Task: estimate the ωB97M-V/SMD//B3LYP-D4 result for the aqueous cleavage of the Si-O bond of Si(CH2NH2)(OH)2-OSiH3 (a cluster model of a low-k film or a silane's monolayer) by HF with H3O⁺ (microsolvated by 3 additional H2O, c(preassociated etchant) = 1 mol/L, associative path) (remark: this method missed its lab check).
Answer: G(reactant complex) − G(separated reactants) at 25 °C -66.6 kJ/mol, activation free energy from the separated reactants to the first transition state (Si–F bond formation) at 25 °C -44.3 kJ/mol, free energy of intermediate 1 (adduct) at 25 °C with respect to the separated reactants -62.2 kJ/mol, Gibbs free energy of the second intermediate (adduct) relative to the separated reactants at 25 °C -58.7 kJ/mol, ΔG(TS3, Si–O cleavage) vs. separated reactants at 25 °C -58.6 kJ/mol and G_rel of the product complex (25 °C, reference: infinitely separated reactants) -80.5 kJ/mol